Simulation summary

| Formula | Space group | Method | Total (electronic + ionic) dielectric constant |
|---|---|---|---|
| zinc rhodium oxide spinel | - | DFT-r2SCAN | 11.0 |
| ZrVSi2O7 | C2 | r²SCAN+U and HSE06 | 9.1 |
| In2TeSe4 | I4/m | r²SCAN and r²SCAN+rVV10 | 18.5 |
| glauberite sodium calcium sulfate | - | DFT-r2SCAN | 7.1 |
| SrLa2S2F4 | I4/mmm | DFT-r2SCAN | 13.7 |
| Sr2CaMoN4 | Pmn2_1 | DFT-r2SCAN | 10.9 |
| BaAgAs | P-6m2 | r²SCAN and r²SCAN+rVV10 | 21.7 |
| CaPO3F·2H2O | P-1 | r²SCAN and r²SCAN+rVV10 | 5.7 |
| Sc3AlO6 | Cmc2_1 | DFT-r2SCAN | 16.4 |
| SrMg2WN4 | Pmn21 | DFT-r2SCAN | 9.9 |
| TeSO5 | P-1 | r²SCAN and r²SCAN+rVV10 | 21.1 |
| Ag2MnTi2S6 | P-31m | r²SCAN+U and PBEsol+U | 50.8 |
| AlSiP3 | Pnma | DFT-r2SCAN | 17.4 |
| palladium selenite | P2_1/m | r²SCAN and r²SCAN+rVV10 | 6.6 |
| RhTaO4 | I4_1md | DFT-r2SCAN | 25.1 |
| HgCd3Se4 | P-43m | r²SCAN and r²SCAN+rVV10 | 13.1 |